Calculated properties

clean Mo(110), H2 adsorbed on a full inhibitor layer of diethyl sulfide (bound by Et2S → C2H5S* + C2H5*; 2.6 per nm²), 1.54 nm² surface unit cell, gas-phase pressure of 10 Pa by transition-state theory on r2SCAN+rVV10 (remark: this method missed its lab check on layers' densities and losses; the reference surface relaxed to a lower form) => log10 of the equilibrium fractional coverage by the intact molecule, ignoring reactions (250 °C) -7.0
monolayer MoS2 with 2.9 × 10¹⁴ cm⁻² of its sulfur atoms replaced by fluorine, reaction S(surface) + 1/2 F2(g) → F(surface) + 1/2 S2(g), cell area 1.40 nm² by r2SCAN+rVV10 (remark: not checked against measurements) => mean reaction energy (from zero up to this coverage) -0.02 eV
amorphous In-Ga-Zn-O (In:Ga:Zn = 2:2:1), O atom (bonded to 1 In and 2 Ga at 1.84 to 2.12 Å) (the higher in coupling of 2 such), no defects, quench #4 by HSE06 on r2SCAN geometries (remark: such values missed their lab check; a learned potential made the glass) => quadrupole coupling C_Q of ¹⁷O 6.29 MHz
electron-induced ion-pair dissociation of gaseous Si(GeH3)Cl3 into GeH3⁺ and SiCl3⁻ by B2GP-PLYP-D3(BJ)//ωB97X-D3(BJ) (remark: not checked against measurements) => thermochemical threshold energy at 0 K 8.24 eV
Ru (space group P63/mmc), substitutional Cr (Cr_Ru) by DFT-PBEsol (remark: it's magnetic in only some functionals) => local magnetic moment of the Cr defect atom along the cell's 0.00 μB
Ga2O3 with an amorphous structure, Ga atom (neighbours O at 1.94, 1.94, 1.98, 1.99, 2.02 and 2.11 Å; nearest metal Ga at 2.77 Å; 2.63 Å from the defect) at interstitial H (charge 0; as a hydroxyl; nearest metals Ga at 2.1 Å, Ga at 2.5 Å, Ga at 2.6 Å, Ga at 3.0 Å and Ga at 3.0 Å) by LAK on r2SCAN geometries (remark: a learned potential made the glass; it may ionize in a larger cell; this form is never the stable one in HSE06) => net s spin on the atom (in its PAW sphere) 0.004 electrons, net p spin on the atom (in its PAW sphere) 0.002 electrons, net d spin on the atom (in its PAW sphere) 0.001 electrons
WO2Cl2 + SiI3 → WO2Cl + SiClI3 reaction with all species adsorbed on the Si-terminated (112) surface of the tetragonal phase of WSi2 by harmonic transition-state theory on r2SCAN+rVV10//rev-vdW-DF2 (remark: the same calculation in rev-vdW-DF2 missed its lab check on barriers; only an estimate, as no saddle converged; further bonds break past the saddle) => log10 of the forward rate constant in s⁻¹ (200 °C, per site at unit coverages) -1.6, log10 of the forward rate constant in s⁻¹ (300 °C, per site at unit coverages) 0.8, log10 of the forward rate constant in s⁻¹ (400 °C, per site at unit coverages) 2.6
gas-phase ion-pair formation e⁻ + Al(vinyl)Cl2 → Al(vinyl)Cl⁺ + Cl⁻ + e⁻ by r2SCAN-D4//ωB97X-D3(BJ) (remark: not checked against measurements) => thermochemical threshold energy at 0 K 8.57 eV
amorphous SiO2 surface bearing 4.1 OH groups per nm², reaction O-H* + TaCl5 → O-TaCl4* + HCl at a full inhibitor layer of (dimethylamino)trimethylsilane (bound by SiMe3(NMe2) + H* → SiC3H9* + C2H7N; 2.8 per nm²), less one molecule per cell,, 1.45 nm² surface unit cell, gas-phase pressure of 10 Pa by transition-state theory on rev-vdW-DF2//r2SCAN+rVV10 (remark: not checked against measurements; one patch of a glass that a learned potential made; the slab has a lower form; with estimated vibrations) => log10 of the net rate per site in s⁻¹, ignoring competing reactions (250 °C) -2.0, log10 of the net rate per site in s⁻¹, ignoring competing reactions (400 °C) -1.7, log10 of the net rate per site in s⁻¹, ignoring competing reactions (550 °C) -1.4
bare RuAl(110), Cl atom (bonded to B, and to Ru of the surface; one of 2 alike) of intact adsorbed BCl3, coverage 1.00 per nm² by r2SCAN ΔSCF on r2SCAN+rVV10 geometries (remark: its lab check passed, but had no case like this; at best metastable, as a reacted form is lower) => core-level Cl 2p3/2 binding energy (from the Fermi level, calibrated to one measured line) 200.76 eV
gas-phase reaction Te(OtBu)2 + NH3 → Te(NH2)(OtBu) + tBuOH by transition-state theory on ωB97M-V//PBE0-D3(BJ) (remark: not checked against measurements; the barrier from the reactants' complex may be much higher) => log10 of the rate per molecule in s⁻¹ under 100 Pa of the co-reactant (200 °C) -8.0, log10 of the rate per molecule in s⁻¹ under 100 Pa of the co-reactant (300 °C) -6.2, log10 of the rate per molecule in s⁻¹ under 100 Pa of the co-reactant (400 °C) -4.9
free pair of neutral fluorine and chromium atoms, in the lowest electronic state located by scalar-relativistic r2SCAN => highest occupied orbital energy (0.4 Å apart) -4.00 eV, highest occupied orbital energy (0.45 Å apart) -4.10 eV, highest occupied orbital energy (0.5 Å apart) -3.58 eV, highest occupied orbital energy (0.6 Å apart) -3.39 eV, highest occupied orbital energy (0.7 Å apart) -3.16 eV, highest occupied orbital energy (0.8 Å apart) -2.89 eV
the gas-phase dissociative electron attachment e⁻ + SnCl2I → SnClI⁻ + Cl by ωB97M-V//ωB97X-D3(BJ) (remark: not checked against measurements) => thermochemical threshold energy at 0 K 0.23 eV
second intermediate in the aqueous cleavage of the W-O bond of WO2(OH)-OWO2OH (a cluster model of WO3) by F⁻, 3 further explicit waters, etchant at 1 mol/L, a path on which the metal first binds the new group; at this point: with the bond whole and a new group other than water on the metal by ωB97M-V/SMD//B3LYP-D4 => W-O Wiberg bond order (bond to the leaving group) 0.20, intrinsic atomic orbital charge on the central W 2.09 e, intrinsic atomic orbital charge on the leaving O -0.83 e, W-F Wiberg bond order (new bond) 0.56
low-density amorphous InGaZnO4 (5.53 g/cm³), O atom (neighbours Ga at 1.82 Å (which has 4 O), Ga at 1.89 Å (3 O), In at 2.06 Å (5 O); 3.01 Å from the defect) at an O vacancy (charge 0; the missing O was bonded to 2 In, 1 Ga and 1 Zn; nearest metals Ga at 1.4 Å, Zn at 1.6 Å, In at 2.5 Å, In at 2.9 Å and Ga at 3.1 Å) by LAK with a full core hole on r2SCAN geometries (remark: such values missed their lab check; a learned potential made the glass) => shift of the onset of the O K-edge absorption (relative to the same atom without the defect) -0.65 eV, shift of the centroid of the O K-edge absorption (relative to the same atom without the defect) 0.01 eV
TiSi2 (space group Cmcm), O migration by the interstitial mechanism, at the highest saddle for diffusion within the (010) plane, O next to 3 Si and 1 Ti by DFT-r2SCAN (remark: rough, from a coarse k-mesh) => relaxation volume 11.4 Å³
the second intermediate in the aqueous cleavage of the Si-N bond of Si(NH2)2(OH)-NHSiH3 (a cluster model of silicon nitride) by water (helped by H2SO4), 3 further explicit waters, etchant at 1 mol/L, its parts already together, associative path; at this point: adduct by ωB97M-V/SMD//B3LYP-D4 => Si-N Wiberg bond order (bond to the leaving group) 0.77, intrinsic atomic orbital charge on the central Si 1.79 e, intrinsic atomic orbital charge on the leaving N -1.20 e
gas-phase silylation Ir(MeCp)(cod) + SiH4 → Ir(SiH3)(cod) + MeCpH, MeCpH: 1-methylcyclopentadiene, cod: 1,5-cyclooctadiene by ωB97M-V//ωB97X-D3(BJ) (remark: not checked against measurements) => transition-state enthalpy at 298 K (relative to the separated reactants, singlet path, step 1 of 2) 104.0 kJ/mol
single Cl adatom on a freestanding 1T-SnSe2 monolayer by DFT-HSE06 (remark: not checked against measurements) => formation energy when neutral (from Cl2 gas) 0.51 eV
clean W(100), one impact of a neutral 15 eV He atom, incident along the normal, on a line that passes 1.27 Å from W at the top and 1.01 Å from W 1.5 Å below the top, slab at 0 K, at the moment of the greatest force on the projectile by r2SCAN molecular dynamics (remark: one trajectory, not a mean) => force on the projectile 45.2 eV/Å, distance from the projectile to the nearest W atom 1.16 Å, depth of the projectile (below the host's highest atom, negative above it) 0.41 Å, kinetic energy of the projectile 1.33 eV
TiSi (space group Pnma), interstitial P atom (P_i) by RPBE (remark: not checked against measurements) => formation energy relative to that of P's most stable site (extreme Ti-rich limit, where a native defect costs no energy) 5.15 eV, formation energy relative to that of P's most stable site (extreme Si-rich limit, where a native defect costs no energy) 1.97 eV, formation energy relative to that of P's most stable site (chemical potentials midway between their two extremes) 3.55 eV
bare monoclinic HfO2(-111), surface Hf atom (bonded to 6 O, and to N of the adsorbate; 1.4 Å below the adsorbate-free surface's top heavy atom; one of 2 alike) beside intact adsorbed N2H4, coverage 0.76 per nm² by HSE06 ΔSCF on r2SCAN+rVV10 geometries (remark: its lab check passed, but had no case like this; less sure for a transition metal in a compound) => core-level Hf 4f7/2 binding-energy shift (relative to the substrate's own line) 0.11 eV
intermediate in the aqueous cleavage of the B-O bond of [B(OH)3-OH]⁻ by HF, 3 further explicit waters, etchant at 1 mol/L, dissociative path; at this point: with the bond broken and nothing in its place by ωB97M-V/SMD//B3LYP-D4 => intrinsic atomic orbital charge on the central B 0.96 e, intrinsic atomic orbital charge on the leaving O -0.80 e
β-Si3N4(0001) covered with NH2 (6.0 nm⁻²) and NH (6.0 nm⁻²), band of the rock of NH2 bonded to Si (one mode per cell) at the reacting site after the step N-H* + SiMe3Cl → N-SiMe2Cl* + CH4, simulation cell of 1.5 nm² by DFT-PBEsol (remark: not checked against measurements; the product may have lower forms; less sure, as it couples to atoms that were held; rough, from few k-points) => infrared intensity (per cell, summed over both in-plane directions) 51 km/mol